DFT results

* Eu2NbO7Sc (Imma): r2SCAN effective density of valence states at 300 K 3.3e+19 per cm³, distance to the next valence band of its spin 0.06 eV, distance to the valence top of the other spin 0.43 eV
* NaNb10O18 (P21/c): r2SCAN effective density of valence states at 300 K 2.7e+20 per cm³, distance to the next valence band of its spin 0.00 eV, distance to the valence top of the other spin 0.07 eV
* NaO8Ti4 (P-1): r2SCAN+U effective density of valence states at 300 K 3.6e+20 per cm³, distance to the next valence band of its spin 0.00 eV
* AlCrTaO6 (P42nm): r2SCAN+U effective density of valence states at 300 K 5.7e+19 per cm³, distance to the next valence band of its spin 0.00 eV, distance to the valence top of the other spin 0.19 eV
* AgF8Sr2Zn (P-1): r2SCAN effective density of valence states at 300 K 7.6e+20 per cm³, distance to the next valence band of its spin 0.58 eV, distance to the valence top of the other spin 0.58 eV
* SrPb2CrF8 (P-1): r2SCAN+U effective density of valence states at 300 K 4.8e+20 per cm³, distance to the next valence band of its spin 0.27 eV, distance to the valence top of the other spin 2.15 eV
* C12H16N3O2 (C2/c): r2SCAN+rVV10 effective density of valence states at 300 K 8.7e+20 per cm³, distance to the next valence band of its spin 0.00 eV, distance to the valence top of the other spin 1.37 eV
* Cl4La3O4Pu (Pmm2): r2SCAN effective density of valence states at 300 K 8.2e+20 per cm³, distance to the next valence band of its spin 0.05 eV, distance to the valence top of the other spin 2.78 eV
* Rb3Tl3CrBr8 (C2/m): r2SCAN+U+rVV10 effective density of valence states at 300 K 3.1e+20 per cm³, distance to the next valence band of its spin 0.71 eV, distance to the valence top of the other spin 1.01 eV
* FeO8V3Zn2 (R-3m): r2SCAN+U effective density of valence states at 300 K 6.3e+20 per cm³, distance to the next valence band of its spin 0.25 eV, distance to the valence top of the other spin 1.34 eV
* RbPuSiS4 (P-1): r2SCAN+rVV10 effective density of valence states at 300 K 1.1e+21 per cm³, distance to the next valence band of its spin 0.00 eV, distance to the valence top of the other spin 1.08 eV
* F9O3V4 (P1): r2SCAN+U effective density of valence states at 300 K 3.7e+20 per cm³, distance to the next valence band of its spin 0.00 eV, distance to the valence top of the other spin 2.52 eV
* Sr2MnTiO6 (Pm-3m): r2SCAN+U effective density of valence states at 300 K 1.7e+20 per cm³, distance to the next valence band of its spin 0.00 eV, distance to the valence top of the other spin 0.07 eV
* Br6CaKTi (C2/c): r2SCAN+U+rVV10 effective density of valence states at 300 K 2.2e+20 per cm³, distance to the next valence band of its spin 0.00 eV, distance to the valence top of the other spin 1.10 eV
* BiV5O10 (C2/m): r2SCAN+U effective density of valence states at 300 K 1.8e+20 per cm³, distance to the next valence band of its spin 0.00 eV, distance to the valence top of the other spin 0.22 eV